Calculated properties

## Cs2PtCl3F3 (space group Fmm2)
LDA results
remark: doubtful: it includes the strain energy of another functional's geometry
formation energy from the elements: -1.9 eV/atom

## In3GaP4 (space group Amm2), C2 order
LAK results
remark: doubtful: it includes the strain energy of another functional's geometry
formation energy from the elements: -0.5 eV/atom